Formula & Case & Method & Remark & Apparent activation energy relative to the separated reactants [eV] & Activation barrier relative to the adsorbed state [eV] \\
\hline
amorphous Al2O3 with 7.2 OH per nm² & reaction O-H* + AlMe2(OiPr) → O-AlMe2* + iPrOH (AlMe2(OiPr) = isopropoxodimethylaluminium) at a full inhibitor layer of (dimethylamino)trimethylsilane (bound by SiMe3(NMe2) + H* → SiC3H9* + C2H7N; 2.7 per nm²), 1.11 nm² cell & HSE06-D3(BJ)//r2SCAN+rVV10 & not checked against measurements; one patch of a glass that a learned potential made; the slab has a lower form; the top may be a constrained point on the way into the layer & -0.21 & 1.09 \\